We ran DFT (r2SCAN) on the (0001) Hf₂Sn₂C surface (P3̄m1) and found that its r2SCAN molecular adsorption energy of H₂O is -0.10 eV.
We ran DFT (r2SCAN) on a Co interstitial defect in ScO (Pmmn) and found that its binding energy of a single interstitial Co atom is -1.82 eV, its partial atomic volume of a single added Co atom is 11.6 Å³ and its ΔM_tot of the cell on adding one Co atom is 0.97 μ_B.
We ran DFT (r2SCAN) on defect chalcopyrite ZnAl₂Se₄ and found that its shear modulus μ is 28 GPa and its modulus of elasticity in tension is 69 GPa.
We ran r²SCAN+U on T′-La₄Ni₃O₈ and found that its surface oxygen vacancy formation energy is 3.98 eV.
When LuPa₂O₆ (Immm) is calculated with DFT (r2SCAN) (remark: the magnetic order is undecided), the maximum local magnetic moment is 0.41 μ_B, the magnetisation μ0M is 0.10 T, the unsigned degree of spin polarisation at EF is 99 % and the energy gain of the FM state over the most stable alternative spin configuration is 5 meV per magnetic atom.
We ran r²SCAN+rVV10 on CsBi₅Te₈ (C2/m) and found that its volume is 38.0 Å^3/atom.
We ran HSE06+D3 on PbHfS₃ (Pnma) and found that its calculated energy gap is 1.80 eV.
We ran DFT (r2SCAN) on B33 HfNi (Cmcm) and found that its volume is 16.0 Å^3/atom.
We ran DFT (r2SCAN) on PdSi (P4/nmm) and found that its bulk elastic modulus is 165 GPa.
We ran DFT (r2SCAN) on a neutral Se vacancy in AgMg₂AlSe₄ (I4̄2m) (Se-rich) and found that its ΔEf is 3.45 eV.
When CrIn₁₅Sb₈P₈ (C2) is calculated with r²SCAN+rVV10, the calculated energy gap is 0.00 eV.
When orthorhombic LaTiO3 (Pnma) is calculated with r²SCAN+rVV10, the E_form is -3.59 eV atom⁻¹.